{"formula": "freestanding (011)-oriented ZrO₂ thin film 8 cation layers thick, cut from the ferroelectric orthorhombic Pca2_1 phase", "case": "polar axis c, with 3 × (O added as a peroxide) on each face per 38 Å² cell", "xc": "PBEsol on r2SCAN+rVV10 geometries", "remark": "not checked against measurements; includes the effect of the field from its faces' net charge; the bare film is only metastable", "surface peroxide formation energy E_f per extra O atom (bare slab reference, O₂ reservoir, negative if favorable) [eV]": 0.296}
{"formula": "freestanding (101)-oriented Hf₀.₅Zr₀.₅O₂ thin film 8 cation layers thick, cut from the ferroelectric orthorhombic Pca2_1 phase", "case": "polar axis c, Hf and Zr in alternate planes, with 3 × (O added as a peroxide) on each face per 37 Å² cell", "xc": "r2SCAN on r2SCAN+rVV10 geometries", "remark": "not checked against measurements; includes the effect of the field from its faces' net charge; the bare film is only metastable", "surface peroxide formation energy E_f per extra O atom (bare slab reference, O₂ reservoir, negative if favorable) [eV]": 0.287}
{"formula": "unsupported monoclinic θ-Al₂O₃(001) film (C2/m, 6 cation layers)", "case": "indexed on a 11.8 × 2.9 × 5.6 Å cell, 2×1 cell, with 5 H2O taken up on each face per 34 Å² cell", "xc": "r2SCAN+rVV10", "remark": "this method missed its lab check", "binding energy per adsorbed H₂O relative to the pristine film (negative for favorable binding) [eV]": -1.502}
{"formula": "free-standing (101) slab of tetragonal (P42/nmc) HfO₂ with 5 cation layers", "case": "indexed on a 3.6 × 3.6 × 5.2 Å cell, with 4 × (O added as a peroxide) on each face per 45 Å² cell", "xc": "PBEsol on r2SCAN+rVV10 geometries", "remark": "not checked against measurements; the bare film is only metastable; it may have no barrier to the lower form; only metastable", "surface peroxide formation energy E_f per extra O atom (bare slab reference, O₂ reservoir, negative if favorable) [eV]": 0.463}